Calculated properties

Within r2SCAN+rVV10, tetragonal CdAs2(110) covered by bcc Mo(110) is found to have a shortest film–substrate distance of 2.48 angstrom and an interface dipole barrier of 0.830 eV.

Within r2SCAN+rVV10, tetragonal BaTiO3(210) covered by pyrite-type PdAs2(100) is found to have a shortest film–substrate distance of 1.83 angstrom and an interface dipole barrier of 1.74 eV.

hexagonal perovskite Ba5Nb4O15(0001) covered by rhombohedral Bi(01-12) was studied in r2SCAN+rVV10, where its shortest film–substrate distance equals 3.42 angstrom and its interface dipole barrier equals 0.821 eV.

kesterite Cu2ZnSnS4(100) covered by orthorhombic K2Se3(010), coincidence cell 2 was studied in r2SCAN+rVV10, where its shortest film–substrate distance equals 2.20 angstrom.

monoclinic Gd3BiO3(100) covered by tetragonal NbPd3(001) was studied in r2SCAN+rVV10, where its shortest film–substrate distance equals 2.00 angstrom and its interface dipole barrier equals 1.99 eV.

P63/mmc NiAs(10-10) on Pcca BiGaO3(100), fit 2 was studied in r2SCAN+rVV10, where its shortest film–substrate distance equals 1.82 angstrom and its interface dipole barrier equals 1.32 eV.

Within r2SCAN+rVV10, monoclinic Y2Si2O7(110) covered by tetragonal Ir3Si(101) is found to have a shortest film–substrate distance of 1.79 angstrom and an interface dipole barrier of 0.917 eV.

hexagonal BaAgSb(10-10) covered by fcc Al(111), coincidence cell 2 was studied in r2SCAN+rVV10, where its shortest film–substrate distance equals 2.53 angstrom and its interface dipole barrier equals 0.390 eV.

orthorhombic PdP2O6(210) covered by rhombohedral Sb(0001) was studied in r2SCAN+rVV10, where its shortest film–substrate distance equals 2.64 angstrom and its interface dipole barrier equals -3.10 eV.

Within r2SCAN+rVV10, Pm-3m NiAl(110) on P4/nmm BaZrN2(001) is found to have a shortest film–substrate distance of 1.91 angstrom and an interface dipole barrier of 3.31 eV.

Within r2SCAN+rVV10, orthorhombic SrBi2Ta2O9(100) covered by bcc W(110) is found to have a shortest film–substrate distance of 2.00 angstrom and an interface dipole barrier of -0.815 eV.

Pm-3m ScAl3(110) on F-43m ZnSe(110) was studied in r2SCAN+rVV10, where its shortest film–substrate distance equals 2.49 angstrom and its interface dipole barrier equals -1.20 eV.

Within r2SCAN+rVV10, Pmn21 TaIrTe4(001) on P63/mmc SrCuAs(10-12) is found to have a shortest film–substrate distance of 2.59 angstrom and an interface dipole barrier of 1.29 eV.

orthorhombic ScAlN2(100) [wurtzite (11-20)] covered by fcc Au(111) was studied in r2SCAN+rVV10, where its shortest film–substrate distance equals 2.39 angstrom and its interface dipole barrier equals 2.58 eV.

tetragonal InGaSb2(100) [zincblende (110)] covered by cubic CoSi(110) was studied in r2SCAN+rVV10, where its shortest film–substrate distance equals 2.55 angstrom and its interface dipole barrier equals 0.920 eV.

Within r2SCAN+rVV10, tetragonal PbTiO3(100) covered by hexagonal Be(10-11) is found to have a shortest film–substrate distance of 1.56 angstrom and an interface dipole barrier of 1.55 eV.